DFT results

Task: estimate the r²SCAN ΔSCF on r²SCAN+rVV10 geometries result for a surface Hf atom (bonded to 6 O; 0.9 Å below the adsorbate-free surface's top heavy atom) beside reacted HCOOH (split into CHO2 (on Hf) and H (on O)) on pristine (001) facet of m-HfO2 (areal coverage of 0.95 per square nanometer) (remark: its lab check passed, but had no case like this; the surface is metastable, as it has a lower form; other products may be lower; less sure for a transition metal in a compound).
Answer: ΔBE(Hf 4f7/2) vs. the substrate peak 0.03 eV, initial-state contribution to the Hf 4f7/2 core-level shift relative to the substrate peak -0.18 eV and final-state term of ΔEB(Hf 4f7/2) relative to the substrate peak 0.21 eV